Simulation summary

Formula & Symmetry & Case & Theory & Remark & Result \\
\hline
NbCo2Pt & P4/mmm & v_Co^×, pure-element reservoirs, 32-atom supercell & PBEsol & - & E_f 1.85 eV \\
FrKI2 & R-3m & (10-10) surface, 9.0 Å film & HISS+SOC & - & CBM depth below vacuum 2.27 eV \\
YNiZnSi2 (1 0 0) surface & I-4m2 & slab thickness = 3.9 Å & PBEsol & - & D(E) averaged from about 0.2 eV below to about 0.2 eV above EF 0.407 states/eV per atom \\
Au5Ag2Zn5 & C2/m & v_Au^× (next to 2 Ag, 3 Au and 7 Zn), pure-element reservoirs, 36-atom supercell & r²SCAN+D4 & - & E_f 0.95 eV \\
PtGe2 & - & (110) thin film, around 11 angstroms thick, outermost platinum swapped out for palladium & r2SCAN & - & calculated VBM–CBM gap 0.00 eV \\
rock-salt SrS & Fm-3m & neutral Sr interstitial, 32-atom cell, S-rich & PBEsol & - & E_f 8.41 eV \\
Hf4B3C & Pm-3m & - & v2-sregTM & - & calculated VBM–CBM gap 0.00 eV \\
Pt5Cu7 & Cmmm & - & PBEsol & - & E_form -0.08 eV/atom \\
ordered Si0.25Ge0.75C & Amm2 & - & PBEsol & - & reciprocal of the direction-averaged inverse hole effective mass 1.158 m_0; Hill-averaged shear modulus GH 127.5 GPa; Young's modulus (Voigt–Reuss–Hill average) 309.4 GPa; ΔE_mix vs. P42/mnm SiC and P42/mnm GeC 8.540 meV/atom; Poisson's ratio νH in the Hill approximation 0.214; estimated Vickers hardness (empirical correlation) 19.25 GPa \\
ordered In0.25Ga0.75As0.25Sb0.75 (11-20) surface & R3m & slab thickness = 10.8 Å & SOGGA & - & CBM depth below vacuum 4.10 eV \\
BaPt3 & C2/m & v_Pt^× (site 3 of 3), supercell of 36 atoms & r2SCAN & - & D(E) averaged from about 0.4 eV below to about 0.4 eV above EF 0.531 states/eV per atom \\
Ag2HgGeS4 & I-4 & - & PET-OMAD-S (machine-learned potential) & - & second-order elastic constant C44 20.61 GPa; frequency of the highest optical mode at Γ in the computed cell 352.0 cm⁻¹; Poisson's ratio νH in the Hill approximation 0.386; longitudinal wave speed cL in a polycrystal 3.806 km/s; polycrystalline transverse sound velocity 1.640 km/s; θD from elastic constants 195.5 K \\
Pt2Te3 & C2/m & Mg_Pt (next to 3 Pt and 3 Te), sublattice concentration 1/12 & HSE06 & doubtful: it includes the strain energy of another functional's geometry & substitution energy 0.69 eV \\
AgAu3Sn2S4Te2 & P1 & - & PET-OMAD-S+D3(BJ) (machine-learned potential) & - & cell volume per atom 24.5 Å3/atom \\
RbMgIrCl6 & P312 & H_i^×, supercell of 27 atoms & B1WC & - & calculated largest energy gap near the Fermi level 1.861 eV; calculated gap between the highest occupied and lowest unoccupied levels 1.473 eV; net spin magnetization integrated over the cell 1 μ_B; maximum local spin moment 0.642 μ_B \\
SrScSb & I4/mmm & Zr_Sc, sublattice concentration 1/10 & PBEsol & doubtful: the cells may be in different spin or electronic states, so their differences needn't come from the stated change & substitution energy 0.38 eV \\
Rh3Al4 & C2/m & - & PBEsol & - & calculated VBM–CBM gap 0.00 eV \\
InB2P2As & P3m1 & Sb_As, sublattice concentration 1/4 & PBEsol & - & substitution energy 0.77 eV \\
TaGe2 & P3212 & Zn_Ge, sublattice concentration 1/18 & PBEsol & doubtful: the average over energy may be far from the value at the Fermi level itself, and can even change the other way & D(E) averaged from about 0.4 eV below to about 0.4 eV above EF 0.304 states/eV per atom \\
V3S4 & C2/m & - & LDA & - & D(E) averaged from about 0.4 eV below to about 0.4 eV above EF 0.639 states/eV per atom; spin polarization P close to the Fermi level 14.61 %; maximum local spin moment 1.505 μ_B \\
MgGa2SiN4 (1 0 0) surface & I-42m & slab thickness = 6.8 Å & r2SCAN & - & mean nearest-neighbor separation 1.810 Å; vertical distance between the film's topmost and bottommost nuclei 6.508 Å; minimum atomic pair distance r_min 1.696 Å \\
Ba2GeBi5 & I4mm & - & GAM & - & D(E) averaged from about 0.4 eV below to about 0.4 eV above EF 0.517 states/eV per atom \\
TiMoSn (1 1 0) surface & I4/mmm & slab thickness = 4.4 Å & SCAN+rVV10 & doubtful: it includes the strain energy of another functional's geometry & specific surface energy 1.82 J/m2 \\
AgCu3 (11-20) surface & R-3m & slab thickness = 4.0 Å & r2SCAN & - & specific surface energy 1.44 J/m2 \\